Calculated properties

Pd2GeAs (Pmn21), (101) face by DFT-r2SCAN -> surface energy per unit area 0.7 J m-2
HfZrCu (I4mm), (110) surface by DFT-r2SCAN -> surface energy per unit area 2.0 J m-2
HfTi2Nb4Mo (R-3m), (11-23) face by DFT-PBEsol -> surface energy per unit area 2.4 J m-2
Hg3Re8Se16 (P-1), (001) surface by r2SCAN+rVV10 -> surface energy per unit area 0.2 J m-2
Sr6BiS2ClF10 (I4mm), (105) face by r2SCAN+rVV10 -> surface energy per unit area 0.7 J m-2
Ba2SrNi3O9 (R-3c), (01-12) face, no spin by r2SCAN+U+rVV10 -> surface energy per unit area 1.1 J m-2
Sr2CuO2Cl (R-3m), (10-17) surface by r2SCAN+rVV10 -> surface energy per unit area 0.7 J m-2
rock-salt ThN (Fm-3m), (311) surface by DFT-r2SCAN -> surface energy per unit area 1.5 J m-2
RbBiO3 (Pm-3m), (100) face by DFT-r2SCAN -> surface energy per unit area 0.7 J m-2
ScAs (P-6m2), (20-21) face by DFT-r2SCAN -> surface energy per unit area 1.0 J m-2
(SF3)(BF4) (I-4), (101) surface by r2SCAN+rVV10 (remark: perhaps lowered by a distortion) -> surface energy per unit area 0.1 J m-2
Y3InN2 (P63/mmc), (10-10) face by DFT-r2SCAN -> surface energy per unit area 1.1 J m-2
Li2O (P42/mnm), (101) surface by DFT-r2SCAN -> surface energy per unit area 0.9 J m-2
YBeAl (P-6m2), (11-22) face by DFT-PBEsol -> surface energy per unit area 1.4 J m-2
CaRh2O4 (Fd-3m), (100) face by DFT-r2SCAN -> surface energy per unit area 1.1 J m-2
Rh3AlBi2 (P-62m), (21-31) face by r2SCAN+rVV10 -> surface energy per unit area 1.0 J m-2
Cs2Rb3NaTa2O8 (R3), (21-31) face by DFT-r2SCAN (remark: perhaps lowered by a distortion) -> surface energy per unit area 0.3 J m-2
Pt2ZrO4 (I41/a), (112) face by DFT-r2SCAN -> surface energy per unit area 1.1 J m-2
Hf2TiPt3Zn3 (Pnma), (110) face by DFT-r2SCAN -> surface energy per unit area 1.6 J m-2
Zn2Al3SiAsTe7 (Pm), (011) surface by DFT-r2SCAN -> surface energy per unit area 0.4 J m-2
Y4Ni3HfO14 (R-3m), (0001) face, no spin by r2SCAN+U (remark: may be polar) -> surface energy per unit area 1.4 J m-2
(B3P4H16)(BF4) (P1), (10-1) face by r2SCAN+rVV10 -> surface energy per unit area 0.2 J m-2
TiNbN2 (P63/mmc), (20-21) face by DFT-PBEsol -> surface energy per unit area 2.2 J m-2
RbPbAt3 (R3c), (11-20) face by r2SCAN+rVV10 (remark: perhaps lowered by a distortion) -> surface energy per unit area 0.2 J m-2